DFT results

Compound; Space group; Theory; Remark; Result
Sn4S6TeSe; Cm; PET-OMAD-S (machine-learned potential); doubtful: it includes the strain energy of another functional's geometry; energy of mixing from Sn2S3Se and Sn2S3Te in the C2/m structure 0.736 meV/atom
W3Nb; Cmcm; HSE06; -; density of states within about 0.2 eV of the Fermi level 0.318 states/eV per atom